Simulation summary

1. BaHgF₆ (barium mercury fluoride) [R3̄m]: HSE06 max abs(m) in Hg atomic spheres 0.59 μB, max abs(m) in F atomic spheres 0.23 μB
2. TaRu₂Te₆ (tantalum ruthenium telluride) [C2/m]: HSE06 max abs(m) in Ru atomic spheres 0.15 μB, max abs(m) in Ta atomic spheres 0.12 μB
3. BaMn3Fe3O11 [Cmcm]: HSE06 max abs(m) in Fe atomic spheres 4.00 μB, max abs(m) in Mn atomic spheres 3.29 μB
4. Cu3WSe4 [P-43m]: HSE06 max abs(m) in W atomic spheres 0.55 μB